Calculated properties

| compound | symmetry | system | method | remark | result | experiment |
|---|---|---|---|---|---|---|
| monoclinic hafnium dioxide | - | hafnium-site technetium, overall spin moment 1 μB when the defect charge is -2, 0 μB when it is -3 | DD-r2SCAN + one-dimensional multiphonon theory with HSE06 coupling | one charge is never the lowest (negative U); a lower electronic state was found; the carrier changes its orbital on the way; one vibration describes it poorly; such values missed their lab check badly, and real capture can be far faster | direct non-radiative multiphonon capture cross-section for electrons at room temperature, defect initially in charge state -2 3.3e-21 cm² | - |
| ZB gallium(III) arsenide | - | F replacing As (F_As), charge +1, spin 1/2, about Cs symmetry, nucleus: F with 2 Ga at 2.04 to 2.05 Å, part of the defect, 3.13 Å from the atom with the most spin | r2SCAN on HSE06 geometries | this charge is never the stable one | integrated spin magnetization in the atom's Voronoi volume 0.075 electrons | - |
| the gas-phase dissociative ionization e⁻ + NbO2F → NbO2 + F⁺ + 2 e⁻ | - | - | r2SCAN-D4//ωB97X-D3(BJ) | not checked against measurements | 0 K thermochemical threshold energy 23.60 eV | - |
| the second transition state in the aqueous cleavage of the Si-O bond of Si(OH)3-OCH3 (a cluster model of deposited SiO2) by HF | - | 3 further explicit waters, etchant at 1 mol/L, associative path; at this point: 2 H transfers | B3LYP-D4/C-PCM | - | silicon–oxygen separation along the bond to the leaving group 1.756 angstrom; absolute value of the imaginary frequency 618 cm^-1 | - |
| α-molybdenum monoboride | - | cell and coordinates from the r²SCAN meta-GGA | LAK + Boltzmann transport with a constant mean free path | not checked against measurements | [ρ(B) − ρ(0)]/ρ(0) (orbital, B ⊥ J, mean of three axes, Bλ = 100 T nm) 1.2 %; [ρ(B) − ρ(0)]/ρ(0) (orbital, B ⊥ J, mean of three axes, Bλ = 1000 T nm) 37 %; orbital LMR at B × MFP = 100 T nm (mean of three axes) 0.60 %; orbital LMR at B × MFP = 1000 T nm (mean of three axes) 17 % | - |
| a free-standing (101) film of 5 cation layers cut from non-polar orthorhombic (Pbcn) ZrO2 | - | indexed on a 5.0 × 5.6 × 5.2 Å cell, bare | r2SCAN+rVV10 | not checked against measurements; the Pbcn crystal isn't quite a minimum; the film left that phase as it relaxed, and what it became depends on the search | effective coordination number in cation layer 1, counted from the surface with the higher vacuum level 5.6; effective coordination number in cation layer 2, counted from the surface with the higher vacuum level 6.0; effective coordination number in cation layer 3, counted from the surface with the higher vacuum level 6.3; effective coordination number in cation layer 4, counted from the surface with the higher vacuum level 6.5; effective coordination number in cation layer 5, counted from the surface with the higher vacuum level 5.7 | - |
| cleavage of surface-bound HI into adsorbed H and I atoms on the Al-terminated (110) facet of γ-TiAl | - | - | RPBE//rev-vdW-DF2 | the path may rise further; only an estimate, as no saddle converged | activation energy from the adsorbed reactant 0.02 eV; saddle-point energy with respect to the gaseous reactant 0.04 eV | - |
| gas-phase reaction MoF5(NiPr2) → MoF5 + NiPr2 | - | - | ωB97M(2)//PBE0-D3(BJ) | not checked against measurements | DH_298 (bond dissociation enthalpy) 212.3 kJ mol⁻¹ | - |
| a-In–Ga–Zn–O with cation ratio In:Ga:Zn = 2:1:1 | - | O atom (bonded to 2 In and 1 Zn at 1.89 to 2.12 Å), no defects, quench #7 | DFT-r2SCAN | such values missed their lab check; a learned potential made the glass | electric quadrupole coupling constant C_Q of the O-17 nucleus 4.08 MHz; EFG asymmetry parameter η 0.60 | - |
| scission of surface-bound CCCCC into surface-bound CCCC and a carbon adatom on the Al/Co termination of CoAl(110) | - | - | harmonic transition-state theory on rev-vdW-DF2 | this method missed its lab check on barriers | log10 of the forward rate constant in s⁻¹ at 200 °C -2.1; log10 of the forward rate constant in s⁻¹ at 300 °C 0.5; log10 of the forward rate constant in s⁻¹ at 400 °C 2.4; log10 of the reverse reaction rate per site in s⁻¹ at unit coverages and 300 °C -0.9 | - |
| near-interface oxygen vacancy in a-Al₂O₃/a-SiO₂ | - | site in the amorphous Al₂O₃ film, 2.1 Å off interface 2, CN = 3 (Al) | DFT-HSE06 | one site in one model; includes a wider rearrangement of the stack; not converged with the cell's size; a lower structure may be missing; this method missed its lab check | thermodynamic transition level ε(+2/0) relative to the valence band maximum of amorphous Al₂O₃ 3.10 eV; trap depth below the conduction band of amorphous Al₂O₃, +2/0 transition 2.34 eV; thermodynamic transition level ε(+2/0) relative to the valence band maximum of amorphous SiO₂ 3.59 eV; trap depth below the conduction band of amorphous SiO₂, +2/0 transition 3.88 eV | - |
| SiO2 on Si(001) (model 4) | - | O atom (bonded to 2 Si at 1.57 to 1.81 Å with an angle of 153°; 0.0 Å from the defect's centre; 3.1 Å into the amorphous SiO2 from the interface) at an O dangling bond (backed by one Si) (charge -1; 3.1 Å into the amorphous SiO2 from the interface) in a stack | HSE06 ΔSCF | atoms' shifts narrowly missed their lab check; one small model of the interface | O 1s chemical shift relative to the same atom in the absence of the defect -2.64 eV | - |
| short-circuited MoSi₂(001)/HfO₂(001)/MoSi₂(001) capacitor with a ferroelectric Pca2_1 film and Si-terminated electrodes | - | 8 cation planes thick, tetragonal MoSi2 strained to fit the film, abrupt single-domain model, polarization counted from cubic fluorite | r2SCAN+rVV10 | this method missed its lab check; includes any change in the interface's bonding | change in the interfacial barrier EC − EF on ferroelectric switching (P away from minus toward the electrode) -0.68 eV; n-type Schottky barrier shift for P away from the electrode relative to P toward it, rescaled to a thick ferroelectric layer -0.58 eV; λ_eff -0.047 angstrom | - |
| AlN(0001) with 3/4 ML NH₂ and 1/4 ML NH₃ on the top-layer Al atoms | - | reaction N-H* + Ru(EtCp)(NC4H4) → N-Ru(EtCp)* + pyrrole (Ru(EtCp)(NC4H4) = (ethylcyclopentadienyl)(pyrrolyl)ruthenium), slab cell with a surface area of 1.00 nm² | r2SCAN+rVV10 | other bonds change too; the polar slab has an unscreened field | r(Ru–N) for the bond formed, product structure 1.88 angstrom | - |
| substitutional fluorine impurity (F_O) in low-density (4.75 g cm⁻³) amorphous InGaZnO₄ | - | +1 charge state, F as fluoride coordinated to one Ga (1.96 Å) and two In (2.20, 2.56 Å) | DFT-r2SCAN | a learned potential made the glass | highest harmonic vibrational frequency of the defect atoms (host fixed) 361 cm^-1; Bader charge q_Bader of that F -0.80 e | - |
| gas-phase dissociative electron attachment e⁻ + BH(OMe)2 → BH(OMe)⁻ + OCH3 | - | - | CCSD(T)//ωB97X-D3(BJ) | not checked against measurements | 0 K thermochemical threshold energy 5.70 eV | - |
| amorphous ternary oxide containing indium and zinc in a mole ratio of 1 to 3 | - | In atom (with a share of the trapped electrons; neighbours O at 2.13, 2.24 and 2.26 Å; nearest metal Zn at 2.66 Å; 2.48 Å from the defect) at interstitial H (charge -1; as a hydroxyl; nearest metals Zn at 2.4 Å, Zn at 2.4 Å, In at 2.5 Å, In at 2.6 Å and Zn at 3.4 Å) | DFT-r2SCAN | not checked against measurements; a learned potential made the glass; it may ionize in a larger cell; metals trap two of the electrons, and in HSE06 such forms are almost never as stable as charge +1; without the cell's charged background, about 0.2 eV higher per unit of positive charge; with the core hole its sign may differ | initial-state chemical shift of the In 1s binding energy from its mean in the defect-free film 0.25 eV; initial-state In 1s core-level shift (CLS) from the same atom's binding energy in the pristine structure -0.09 eV | - |
| near-interface oxygen vacancy in a-HfO₂/a-InGaZnO₄ | - | 0.8 Å into the amorphous InGaZnO4 from interface 1, total charge +2, reaction: H in the O vacancy + H on a nearby anion → the vacancy + H2 | HISS | one path at one site in one model; not checked against measurements | forward barrier height 1.47 eV; back-reaction barrier, Eb,rev 0.51 eV; energy of reaction (final minus initial state) 0.97 eV | - |
| diamond cubic silicon | - | Co at a substitutional site (Co_Si), net magnetization 2 μB (q = -1), 3 μB (q = -2) | DFT-HSE06 | - | (1−/2−) level relative to the valence band maximum 0.92 eV; (1−/2−) level's depth below the conduction band minimum 0.22 eV | Si (Fd-3m): defect level below the conduction band = 0.53 eV (for Co, acceptor, Co2- level) |
| orthorhombic (Pca2_1) Hf₀.₅Zr₀.₅O₂(111) ferroelectric capacitor with Ru(0001) electrodes at zero bias | - | 6 cation planes thick, ordered alloy, hcp Ru strained to fit the film, abrupt single-domain model, polarization counted from cubic fluorite, with Si in place of all the outermost cations at its top interface, polarized toward the top interface | RPBE on r2SCAN+rVV10 geometries | the same calculation in HSE06 missed its lab check; the film became distorted at an interface | electron SBH at the interface on the tail side of the polarization vector 1.66 eV; electron Schottky barrier height with polarization pointing toward the interface 2.10 eV; hole SBH at the interface on the tail side of the polarization vector 2.36 eV; hole Schottky barrier height with polarization pointing toward the interface 1.92 eV | - |
| bare (100) face of TiN | - | reaction MoCl5 → MoCl4* + Cl* at a full inhibitor layer of aniline (bound by aniline → C6H6N* + ½ H2; 4.5 per nm²), less one molecule per cell,, slab cell with a surface area of 1.78 nm² | r2SCAN+rVV10 | not checked against measurements | reaction energy to the adsorbed products, relative to the separated reactants -4.42 eV | - |
| 4H-SiC(0001) surface with each topmost Si atom terminated by one H atom | - | etch step (*C)3SiH + HCl(g) → (*C)3SiCl + H2(g) (HCl replacing H), 0.98 nm² slab model | HSE06-D3(BJ)//r2SCAN+rVV10 with a ωB97M-V cluster correction | not checked against measurements; on the hexagonally stacked one of this polytype's two terraces | E_ads of the reactant (negative if bound) -0.13 eV; energy of reaction for infinitely separated reactants and products -0.98 eV; energy of reaction from infinitely separated reactants to surface-bound products prior to desorption -1.03 eV; desorption energy of the gas-phase product 0.05 eV | - |
| WSi2 | I4/mmm | C11b structure, in uniaxial strain normal to (110), lateral lattice held | DFT-r2SCAN | past the first instability in r2SCAN | tension-positive in-plane direct stress along [001] at the highest stress reached 8.11 GPa; in-plane normal stress σ ⊥ [001] at σ_max (+ for tension) 9.35 GPa; shortest Si–Si bond length at peak stress among bonds present in the unstrained crystal 2.56 angstrom; longest Si–Si bond length at peak stress (bonds as defined in the unstrained crystal) 3.06 angstrom; shortest interatomic distance d(W–Si) at the highest stress for pairs that were neighbours before straining 2.61 angstrom; d_max(W–Si) at peak stress over pairs that are neighbors at zero strain 3.03 angstrom | - |
| reaction CoOF₂(g) + e⁻ → CoOF⁻(g) + F(g) | - | - | r2SCAN-D4//ωB97X-D3(BJ) | not checked against measurements | 0 K thermochemical threshold energy 0.86 eV | - |
| gas-phase reaction AlMeCl2(PMe3) → AlMeCl2 + PMe3 | - | - | PBE0-D3(BJ) | this method missed its lab check | DH_298 (bond dissociation enthalpy) 136.8 kJ mol⁻¹; ΔS(298 K, 1 bar) for the reaction 158 J/(mol K) | - |
| hexagonal In₉Ir₂Ba | #191 | cell and coordinates from the r²SCAN meta-GGA | r2SCAN + SOC | - | ρ₀λ product along a (constant mean free path approximation) 54.3 ×10⁻¹⁶ Ω m²; resistivity–mean free path product for transport along c, constant-λ approximation 34.9 ×10⁻¹⁶ Ω m²; ρ0λ from the directionally averaged conductivity in the constant-mean-free-path approximation 45.8 ×10⁻¹⁶ Ω m² | - |
| amorphous In-Ga-Zn oxide (In:Ga:Zn = 1:1:4) | - | O atom (neighbours Zn at 1.94 Å (which has 4 O), Zn at 1.97 Å (4 O), Zn at 2.13 Å (4 O), In at 2.13 Å (6 O)), defect-free, quenched sample 1, 1 eV broadening, energy scale calibrated to ZnO's measured peak | r2SCAN with half a core hole | not checked against measurements; a learned potential made the glass | O K-edge XANES peak height (absolute cross section, peak 1 of 4) 0.98 Mb; cross section at the 2nd of 4 maxima in the O K-edge NEXAFS 0.94 Mb; O K-edge NEXAFS cross section at the 3rd of 4 maxima 1.07 Mb; O K-edge NEXAFS peak height (absolute cross section, 4th of 4 peaks) 0.55 Mb | - |
| the aqueous cleavage of the Sn-O bond of Sn(OH)3-OSn(OH)2CH3 (a cluster model of a tin-oxo resist) by HF with H3O⁺ | - | 3 further explicit waters, etchant at 1 mol/L, its parts already together, a path on which the metal first binds the new group | ωB97M-V/SMD//B3LYP-D4 | this method missed its lab check; the metal has fewer neighbors than in many solids, so may react far more easily than its film; the metal may hold too few waters; ωB97M-V's barriers on metals are below measured ones; forms with a further bridge, which can be much lower, were left out | activation free energy at 25 °C (largest rise from the reactants or any earlier minimum) 45.6 kJ mol⁻¹; log10(k_Eyring/s⁻¹) per bond at 25 °C with 1 mol/L pre-associated etchant 4.8 | - |
| restructured, hydroxylated h-La₂O₃(0001) surface bearing OH, after uptake of 6.7 HF molecules per nm² | - | reaction HF(g) → HF(surface, split or whole), A = 1.20 nm² per surface cell | HSE06//r2SCAN+rVV10 | not checked against measurements; a rebuilt layer, which a real surface needn't reach | integral reaction energy at this coverage, averaged from zero coverage -1.76 eV; mean energy of reaction for raising the coverage from 5.0 per nm² to this value -1.52 eV | - |
| bare C54-TiSi₂(001) slab | - | reaction [C4H9S]* + HfCl4 → Cl* + [C4H9S]HfCl3 at a full inhibitor layer of butanethiol (bound by BuSH → C4H9S* + H*; 5.1 per nm²), less one molecule per cell,, cell footprint 1.57 nm², gas pressure set to 10 Pa | transition-state theory on rev-vdW-DF2//r2SCAN+rVV10 | not checked against measurements; from a constrained structure, not a true saddle; the products lie above the transition state; the slab has a lower form; the top may be a constrained point on the way into the layer; with estimated vibrations | activation energy of the reaction from the adsorbed state, from the local Arrhenius slope at 250 °C 0.51 eV; log10 of the surface reaction rate constant relative to the adsorbed state, k in s⁻¹, T = 250 °C 7.2; log10 of the reactive sticking probability at 250 °C -10.0 | - |
| Sb occupying Si sites at the coincidence-lattice interface of tetragonal MoSi₂(110) against Ti-terminated TiN(111) | - | 1 solute per 0.71 nm², 4:9 surface unit cell match, twist angle 0.1°, TiN strain 0.9% and 0.6% | DFT-PBEsol | not checked against measurements; an idealized interface, with no sites tried inside the TiN | segregation energy at the most stable site, relative to a substitutional site in bulk MoSi₂ (negative = favorable segregation) -0.59 eV | - |
| gas-phase reaction GeH3(iPr) → GeH4 + propene | - | - | transition-state theory on CCSD(T)//ωB97M-V | not checked against measurements | lg(k∞/s⁻¹) at T = 200 °C -31.3; lg(k∞/s⁻¹) at T = 300 °C -23.4; lg(k∞/s⁻¹) at T = 400 °C -17.9 | - |